{"formula": "beta-titanium(III) bromide", "sg": "P63/mcm", "case": "+3.6% biaxial strain in (0001), no Poisson relaxation", "xc": "DFT (LDA)", "net magnetic moment [μB per atom]": 0.05}
{"formula": "Ni3Fe", "sg": "R-3m", "case": "pressurized to 9 GPa", "xc": "DFT (r2SCAN)", "net magnetic moment [μB per atom]": 1.19, "expt.": "Ni3Fe (Cu3Au type, Pm-3m) at ambient pressure: saturation moment per atom = 1.2 μB (0 K, ordered state)"}
{"formula": "manganese disulphide (MnS2)", "sg": "Fd-3m", "case": "ferromagnetic order", "xc": "DFT-PBE", "net magnetic moment [μB per atom]": 0.94}
{"formula": "NaSnVO4", "sg": "Pmc21", "xc": "PBE+U", "net magnetic moment [μB per atom]": 0.00}